According to GGA-PBEsol, MgZn3SeTe3 (Cm, monoclinic) has a formation energy per atom of -0.5 eV per atom.
At the HSE level, SnGe4C2Si (I-4) shows a formation energy per atom of 0.5 eV per atom.